Computed values

crystal, symmetry, case, theory, remark, result
W3MoSi8, Immm, "(010) surface, 3.9 Å film", DFT-PBEsol, -, work function Φ 4.49 eV
BaNCSCl(010) surface, "P21/m, No. 11", d_slab = 4.6 Å, DFT-PBE, -, calculated lowest direct band-gap energy E_dir 4.153 eV
AlLiSi(001) surface, "P4/nmm, No. 129", d_slab = 6.6 Å, MACE-MPA-0 (machine-learned potential), -, surface energy γ 0.44 J/m2
GeSi3, "P3m1, No. 156", "neutral Si vacancy (next to 1 Ge and 3 Si), supercell of 72 atoms", DFT-PBE, -, calculated E_gap (HOMO-LUMO) 0.000 eV
Bi4PO4Cl, "C2/m, No. 12", -, SevenNet-l3i5 (machine-learned potential), -, E_form -0.93 eV per atom
CoFe2(100) surface, "Fmmm, No. 69", d_slab = 5.6 Å, DFT-PBEsol, -, work function Φ 4.16 eV
GeC3Si6, Cm, -, PBE+D3, -, density of states within about 0.4 eV of the Fermi energy 0.121 states/eV per atom
SnGeSiN4, "Pm, No. 6", -, DFT-r2SCAN, doubtful: it includes the strain energy of another functional's geometry, E_form -0.27 eV per atom
HgMg3Li4, "Im-3m, No. 229", -, DFT-PBE, -, density of states within about 0.4 eV of the Fermi energy 0.397 states/eV per atom; largest normal-mode wavenumber at the simulation cell's Brillouin-zone center 347.2 cm⁻¹; ΔH_mix relative to LiHg (Pm-3m) and LiMg (Pm-3m) -7.328 meV atom⁻¹
ZrHfN2, "P-6m2, No. 187", -, optB88-vdW, doubtful, average Fermi velocity 4.641 10⁵ m/s
NaK4Cl5, "I4/m, No. 87", -, MACE-MPA-0 (machine-learned potential), -, E_form -2.01 eV per atom
β-H2CdO2, -, "free-standing 2D crystal, layer count 3", PBEsol+D3(BJ), -, effective mass of electrons 0.28 m_0